Simulation summary

Task: estimate the r²SCAN+rVV10 result for Fm-3m Th(110) on P4/nmm LaCuOSe(100).
Answer: shortest interatomic distance across the interface 2.20 Å and interfacial dipole shift 0.46 eV

Q: What does r²SCAN with HSE06 band edges give for HfGe2 on F-terminated diamond(110) (remark: this method failed its lab check)?
A: The n-type Schottky barrier height is 0.24 eV and the p-type Schottky barrier height is 5.06 eV.

Q: What does r²SCAN+rVV10 give for P213 ZrOS(110) on Fd-3m ZnGa2O4(110)?
A: The work of separation (WoS) is 1.86 J m⁻², the shortest interatomic distance across the interface is 1.89 Å and the interfacial dipole shift is 0.17 eV.

Q: What does r2SCAN give for S-doped PtSi(110)/Si(111) interface (S on Si site) (1.3×10¹⁴/cm²) (remark: another sort of site lies lower; an idealized interface; this method failed its lab check)?
A: The electron Schottky barrier height is 0.31 eV and the Schottky barrier height to p-type material, φ_Bp is 0.46 eV.